Simulation summary

| Crystal | Symmetry | Case | Functional | Remark | E(ε) − E(0) [meV per atom] | Average of the two in-plane principal stresses (tension taken as positive) [GPa] |
|---|---|---|---|---|---|---|
| Ti2Fe | #139 | +1% isotropic strain within the (110) plane | EAM (force field) | doubtful: it relaxed to a cell whose proportions differ from the given one's by over 8% | 2.294 | 2.374 |